LuSeO3Cl [Pnma] was studied in HSE06, where its average volume per atom equals 18.1 Å^3/atom.